ZrSiO4 (F-43m) | HSE06 hybrid DFT | calculated lowest direct band-gap energy E_dir 6.397 eV
rhombohedral Cd2SeTe (R3m), +2% (0001) biaxial strain, out-of-plane dimension fixed | DFT (PBE) | calculated bandgap energy 0.17 eV
monoclinic HfZrO4 (Pc) | PBE0@PBE | calculated bandgap energy 6.43 eV
CoWP (Pnma), +1.5% biaxial strain in the (001) plane | CHGNet 0.3.0 (machine-learned potential) (remark: doubtful: it relaxed to a cell whose proportions differ from the given one's by over 8%) | cell volume per atom 12.4 Å³ per atom
hexagonal TiWCP (P-6m2), ε_[0001] = +1%, uniaxial | optB86b-vdW | density of states within about 0.2 eV of the Fermi energy 0.405 states/eV per atom | strain energy 0.963 meV atom⁻¹ | uniaxial stress (tension positive) 2.503 GPa
filled skutterudite LaOs4Sb12, pressurized to 8 GPa | r²SCAN+SOC | calculated bandgap energy 0.00 eV [lab value: LaOs4Sb12 (filled skutterudite, Im-3) at ambient pressure: band gap 0 eV (a metal, no gap)]
tetragonal Sn2GeSi (P-4m2), +1% equibiaxial strain in (001) | DFT (PBEsol) | strain along the (001) plane normal -0.950 %
orthorhombic Ni3AgMg4 (Cmmm) | PET-OMat-S (machine-learned potential) | B0 83 GPa
rhombohedral MgCdS2 (R-3m), pressurized to 8 GPa | r2SCAN meta-GGA | lattice constant a 3.669 angstrom | c lattice constant 18.01 angstrom | density 4.764 g/cc | avg. NN distance rNN 2.571 angstrom | minimum first-shell coordination distance d_min of Cd 2.649 angstrom | longest Cd bond length in the first coordination shell 2.649 angstrom
hexagonal In3GaN4 (P63mc) | PET-MAD-S 1.6 (machine-learned potential) | formation energy per atom -0.24 eV per atom
tetragonal BaZnAsF (P4/nmm) | GW (G0W0@PBEsol) | calculated lowest direct band-gap energy E_dir 0.883 eV
L12 Cu3Ag (Pm-3m), +1% equibiaxial strain in (001) | rVV10 (remark: doubtful) | mean magnitude of the group velocity on the Fermi surface 8.559 10⁵ m/s